DFT results

Task: estimate the r²SCAN+rVV10 result for Rb₂Hg₃Se₄ (space group Ibam).
Answer: negative of the reaction energy for O₂ uptake 3.22 eV per molecule and gravimetric O₂ uptake in the first step 4.4 %

Task: estimate the DFT-r2SCAN result for HfFeSb (space group Pnma).
Answer: crystallographic density D_x 10.90 g/cc, E_compound − E_competing phases 118 meV atom⁻¹, E_coh per atom 4.82 eV/atom and density of states at the Fermi level 0.22 per eV per atom

Task: estimate the DFT-r2SCAN result for VMnBe4 (space group F-43m) (no spin).
Answer: shear modulus μ 174 GPa and E-modulus 398 GPa

Task: estimate the DFT-PBE result for TaNbAs (space group P3̄m1).
Answer: calculated E_gap 0.00 eV

Q: What does r²SCAN+rVV10 give for Mo₃Se₃Cl (space group R3̄)?
A: The formation enthalpy is -0.73 eV/atom.

Q: What does DFT-r2SCAN give for barium hafnium sulfide (space group Pnma)?
A: The magnetic moment is 0.00 Bohr magnetons per atom.

Task: estimate the r²SCAN+rVV10 result for NaU₂O₂Br₆ (space group Immm).
Answer: formation enthalpy -2.11 eV/atom

Q: What does r²SCAN+rVV10 give for sodium aluminum carbonate hydroxide (space group Imma)?
A: The formation enthalpy is -2.00 eV/atom.
In the lab, it shows a formation enthalpy of -1964 kJ/mol (dawsonite, 298.15 K).